compound  system  functional  remark  log10 of the net rate per site in s⁻¹ at 150 °C, ignoring competing reactions  log10 of the net rate per site in s⁻¹ at 250 °C, ignoring competing reactions  log10 of the net rate per site in s⁻¹ at 350 °C, ignoring competing reactions
amorphous HfO2 with 6.7 OH per nm²  reaction [C6H5FN]* + HfCl4 → Cl* + [C6H5FN]HfCl3 at a full inhibitor layer of FC6H4NH2 (bound by FC6H4NH2 + OH* → C6H5NF* + H2O; 3.3 per nm²), less one molecule per cell,, 1.19 nm² cell, gas at 10 Pa  transition-state theory on r2SCAN+rVV10  not checked against measurements; from a constrained structure, not a true saddle; in the adsorbed product the ligand only bridges to the surface; one patch of a glass that a learned potential made; with estimated vibrations  -12.3  -6.2  -2.0